Simulation summary

A neutral vacant scandium site (VSc) (11-fold site) in Sc$_{8}$Te in No. 189 (supercell size: 27 atoms) was studied in GGA-PBEsol, where its electronic DOS in a window of about ±0.4 eV centered on the Fermi energy equals 1.291 states/eV per atom.
Sn substituting for In in PdNi4In in F-43m (1 in 4) was studied in HSE06, where its electronic DOS in a window of about ±0.4 eV centered on the Fermi energy equals 0.603 states/eV per atom.
A neutral Se-on-Te antisite in Pt3S2Se2Te2 in C2/m (27-atom cell) was studied in r²SCAN+D3(BJ), where its electronic DOS in a window of about ±0.4 eV centered on the Fermi energy equals 0.212 states/eV per atom.
A neutral vacant copper site (VCu) (next to 3 Al and 9 Cu) in NiCu$_{2}$Al in No. 8 (supercell size: 36 atoms) was studied in GGA-PBEsol, where its electronic DOS in a window of about ±0.4 eV centered on the Fermi energy equals 0.533 states/eV per atom.
AlB$_{2}$ in No. 191 was studied in HSE06, where its electronic DOS in a window of about ±0.4 eV centered on the Fermi energy equals 0.095 states/eV per atom.
Lead substituting for molybdenum (PbMo) in Zr$_{6}$MoAg in No. 12 (site fraction 1/4) was studied in MS1, where its electronic DOS in a window of about ±0.4 eV centered on the Fermi energy equals 1.033 states/eV per atom.
Within r²SCAN+SOC, a neutral vacant lanthanum site (VLa) in La$_{2}$Pt$_{4}$AlGe$_{3}$ in No. 115 (supercell size: 30 atoms) is found to have an electronic DOS in a window of about ±0.4 eV centered on the Fermi energy of 0.508 states/eV per atom.
Mo substituting for Sc in ScZrN2 in P4/mmm (1 in 8) was studied in r²SCAN+SOC, where its electronic DOS in a window of about ±0.4 eV centered on the Fermi energy equals 0.261 states/eV per atom.
Within WC, WO$_{2}$ in No. 70 is found to have an electronic DOS in a window of about ±0.4 eV centered on the Fermi energy of 0.290 states/eV per atom.
Pt$_{3}$AgCu$_{4}$ in No. 25 was studied in HSE06, where its electronic DOS in a window of about ±0.4 eV centered on the Fermi energy equals 0.336 states/eV per atom.
Within rVV10, a neutral Ti-on-Te antisite (site 6 of 7) in Zr3TiSeTe7 in P3m1 (36-atom cell) is found to have an electronic DOS in a window of about ±0.4 eV centered on the Fermi energy of 0.677 states/eV per atom.
Within HSE06, fluorine substituting for nitrogen (FN) (site 4 of 4) in Mo$_{7}$CrN$_{8}$ in No. 156 (x_F = 4.17%) is found to have an electronic DOS in a window of about ±0.4 eV centered on the Fermi energy of 0.250 states/eV per atom.
Pt5GaAs in P4/mmm was studied in r²SCAN+SOC, where its electronic DOS in a window of about ±0.4 eV centered on the Fermi energy equals 0.232 states/eV per atom.
Within AM05, neutral antisite antimony on the phosphorus sublattice (SbP) in Ti$_{4}$C$_{2}$SbP in No. 187 (supercell size: 32 atoms) is found to have an electronic DOS in a window of about ±0.4 eV centered on the Fermi energy of 0.519 states/eV per atom.
Ti$_{8}$Sn in No. 139 was studied in r²SCAN, where its electronic DOS in a window of about ±0.4 eV centered on the Fermi energy equals 1.192 states/eV per atom.
Within HSE06, Cu substituting for Pd in Ca5Pd2Ge in Fmmm (1 in 8) is found to have an electronic DOS in a window of about ±0.4 eV centered on the Fermi energy of 0.447 states/eV per atom.
Titanium substituting for iron (TiFe) in CuAl2-type FeSn$_{2}$ (x_Ti = 12.5%) was studied in optPBE-vdW (remark: not the ground state), where its electronic DOS in a window of about ±0.4 eV centered on the Fermi energy equals 0.692 states/eV per atom, its spin polarization P close to the Fermi level equals -25.18 %, its net magnetic moment of the simulation cell (spin only) equals 11.26 μ_B and its largest local magnetic moment (spin contribution) equals 2.040 μ_B.
In substituting for Au in Ta4AuC3 in P63/mmc (16.7% In) was studied in GGA-PBEsol, where its electronic DOS in a window of about ±0.4 eV centered on the Fermi energy equals 0.363 states/eV per atom.
Osmium substituting for ruthenium (OsRu) in Sc$_{4}$RuAg in No. 123 (site fraction 1/4) was studied in HSE06, where its electronic DOS in a window of about ±0.4 eV centered on the Fermi energy equals 0.578 states/eV per atom.
L10 AuCu in P4/mmm was studied in LDA+SOC, where its electronic DOS in a window of about ±0.4 eV centered on the Fermi energy equals 0.291 states/eV per atom.
Within r²SCAN, Ag$_{2}$CuAl$_{4}$ in No. 44 is found to have an electronic DOS in a window of about ±0.4 eV centered on the Fermi energy of 0.317 states/eV per atom.
Strontium substituting for titanium (SrTi) in ε-Ti$_{2}$N in No. 136 (site fraction 1/16) was studied in HSE06, where its electronic DOS in a window of about ±0.4 eV centered on the Fermi energy equals 0.382 states/eV per atom.
Ta$_{2}$Se in No. 129 was studied in mBEEF, where its electronic DOS in a window of about ±0.4 eV centered on the Fermi energy equals 0.554 states/eV per atom.
Within r²SCAN, neutral antisite indium on the scandium sublattice (InSc) in Sc$_{2}$Pt$_{2}$In in No. 127 (supercell size: 30 atoms) is found to have an electronic DOS in a window of about ±0.4 eV centered on the Fermi energy of 0.571 states/eV per atom.